Computed values

crystal & space group & case & theory & remark & result & experimental value \\
\hline
VO$_2$(R) & - & - & LDA & doubtful: it includes the strain energy of another functional's geometry & ΔH$_f$ -2.67 eV/atom & formation enthalpy -713 kJ/mol, or -2.46 eV/atom (tetragonal) \\
ordered PbTe$_{0.75}$Se$_{0.25}$ & Pm$\bar{3}$m & - & LDA & doubtful: it includes the strain energy of another functional's geometry & ΔE$_{mix}$ vs. Fm$\bar{3}$m PbTe and Fm$\bar{3}$m PbSe 24.36 meV per atom & - \\
ordered Sc$_{0.5}$In$_{0.5}$N & P3m1 & - & PET-OMat-S (machine-learned potential) & - & G$_H$ 50.11 GPa; Hill-averaged Young's modulus 133.0 GPa; C11 211.4 GPa; C12 105.2 GPa; C13 90.92 GPa; C33 166.7 GPa & - \\
Nb$_2$O$_5$(010) slab & Pmmn & 19.3 Å thick layer & PBE & doubtful: it includes the strain energy of another functional's geometry & surface energy 0.54 J/m² & - \\